DFT results

[HSE06+D3] ordered ZnSe0.2S0.8 (I-4m2): theoretical electronic band gap = 3.14 eV
[HSEsol] zinc aluminum telluride Zn3Al2Te6 (C2): theoretical electronic band gap = 2.26 eV
[DFT-r2SCAN] Ag2GaInSe2Te2 (C2): theoretical electronic band gap = 0.63 eV
[DD-r²SCANH with spin-orbit coupling] thallium titanium oxide Tl2Ti4O9 (C2/m): theoretical electronic band gap = 4.45 eV
[DFT-HSE06] ZnSb4O9 (P2/c): theoretical electronic band gap = 3.56 eV
[evGW0] C4N4Te (P212121): theoretical electronic band gap = 4.12 eV
[DD-r²SCANH with spin-orbit coupling] Ag3AsSe4 (Pmn21): theoretical electronic band gap = 0.85 eV
[DFT-HSE06] Sr4Cu2O7 (P21/c): theoretical electronic band gap = 2.41 eV